Computed values

ZrV$_{2}$N$_{3}$ (P$\bar{3}$m1) | DFT-PBEsol | volume: 9.5 Å³/atom
CoAgAl$_{2}$ (P4/mmm), at 6 GPa | PET-OMat-S (machine-learned potential) | volume: 13.5 Å³/atom
Cd$_{5}$STe$_{4}$ (I4/mmm) | DFT-PBE | volume: 27.5 Å³/atom
KTlTeCl$_{6}$ (I$\bar{4}$m2) | PET-OMat-S (machine-learned potential) | volume: 31.1 Å³/atom
Zr2Tl3Al3 (P-4m2) | DFT (LDA) | volume: 19.8 Å³/atom
BaYbPI (R3m) | DFT-PBE | volume: 34.9 Å³/atom
LiMn$_{2}$Te$_{4}$ (Fd$\bar{3}$m) | SevenNet-0 (machine-learned potential) | volume: 27.6 Å³/atom
NbTiReWS$_{8}$ (Pmm2) | r2SCAN+D3(BJ) | volume: 18.3 Å³/atom